{"formula": "a shorted capacitor of polar (Pca21) Hf0.5Zr0.5O2 (001) between O-ended IrO2(100) electrodes", "case": "8 cation planes thick, ordered alloy, rutile IrO2 strained to fit the film, abrupt single-domain model, polarization counted from cubic fluorite, with 1/2 O added for each outermost cation at its top interface, polarized toward the top interface, reached by spontaneous reversal from the opposite polarity, at the interface that the polarization points toward", "xc": "r2SCAN+rVV10", "remark": "not checked against measurements; the film reconstructed here", "distance from the film's outermost cations to the electrode's first plane [Å]": 1.90, "buckling of the electrode's first plane [Å]": 0.43, "Bader charge of the nearer half of the electrode [e/nm²]": 0.20, "mean Bader charge of the film's outermost O [e]": -1.04, "greatest height of the film's O beyond its outermost cations [Å]": 1.29}
{"formula": "Zr_Ru in a-Ru80P20", "case": "average over sites", "xc": "PBEsol on r2SCAN geometries", "remark": "not checked against measurements; a learned potential made the glass; other atoms move most in some hops; some hops end in hardly any well; only 2 sites gave a value; sites were chosen for an easy hop of the host's atom", "barrier to hop into a neighbouring Ru vacancy [eV]": 0.44}
{"formula": "corundum (alumina)", "case": "pair made of a substitutional hafnium impurity at the aluminum site and an oxygen vacancy (Hf_Al–V_O), charge -2, spin 1/2, about C1 symmetry, nucleus: Al with 5 O at 1.85 to 2.13 Å, 2.59 Å from the atom with the most spin", "xc": "DD-PBE0 on HSE06 geometries", "quadrupole coupling eQVzz/h of ²⁷Al [MHz]": -16.9, "net spin on the atom (in its Voronoi cell) [electrons]": 0.060}
{"formula": "a single Co adatom on bare wurtzite ZnO(10-10)", "case": "unreacted with the surface", "xc": "PBEsol", "remark": "the same calculation in r2SCAN+rVV10 missed its lab check", "binding energy against the free atom (positive if bound) [eV]": 3.03}